crystal	symmetry	case	functional	remark	result	lab value
monoclinic ZnAs<sub>2</sub>	-	-	r²SCAN+D3(BJ)-ATM	-	computed largest energy gap near the Fermi level 0.537 eV; computed energy gap between occupied and unoccupied states 0.537 eV	band gap = 0.92 eV
cubic CaF<sub>2</sub>	-	Rh at the Ca position (Rh<sub>Ca</sub>), on 1 of 8 sublattice sites	r²SCAN0	doubtful	computed largest energy gap near the Fermi level 5.867 eV	undoped CaF2 (Fm-3m): band gap = 12.6 eV
TlLi<sub>2</sub>I<sub>3</sub>	P-4m2	Cd at the Tl position (Cd<sub>Tl</sub>), on 1 of 4 sublattice sites	DFT-r2SCAN	-	lattice constant a 4.339 Å; c lattice constant 10.91 Å; mean distance between the dopant and its 8 nearest neighbours 3.650 Å; volume change per atom -1.254 %	-
Si<sub>3</sub>CGe<sub>2</sub> (11-20)	P3m1	3.6 Å slab	rev-vdW-DF2	doubtful: it includes the strain energy of another functional's geometry	surface energy σ 0.61 J/m2	-
Mo<sub>2</sub>HfO<sub>8</sub>	P-3m1	nanosheet, 2 monolayers	DFT (LDA)	-	ionization energy 9.09 eV	-
BiZrSc (100)	P4/nmm	10.6 Å slab	DFT-PBEsol	-	computed E<sub>gap</sub> 0.00 eV	-
MoIr5Al4	P4/mmm	-	DFT-PBEsol	without LO-TO splitting	top zone-centre optical mode 449 1/cm	-
TiW8	I4/mmm	(110) surface, 20.1 Å film	vdW-DF2	-	E<sub>vac</sub> − E<sub>F</sub> 5.00 eV	-
TaN	P-62m	Ir at the Ta position (Ir<sub>Ta</sub>) (6-fold site), on 1 of 18 sublattice sites	DFT-r2SCAN	-	average DOS within approximately ±0.4 eV of the Fermi level 0.133 states/eV per atom	-
Al<sub>2</sub>Sr<sub>3</sub>Si<sub>2</sub> (010)	Immm	4.8 Å slab	DFT-r2SCAN	-	average DOS within approximately ±0.2 eV of the Fermi level 0.930 states/eV per atom	-
AlInSc<sub>2</sub>N<sub>4</sub> (110)	P4mm	11.1 Å slab	DFT-HSE06	-	computed E<sub>gap</sub> 1.86 eV	-
CoW<sub>3</sub>B<sub>3</sub>	Cmcm	neutral B self-interstitial (B<sub>i</sub>), 42-atom simulation cell, with respect to the elemental phases	BEEF-vdW	doubtful: it includes the strain energy of another functional's geometry	defect formation enthalpy ΔH<sub>f</sub> 4.04 eV	-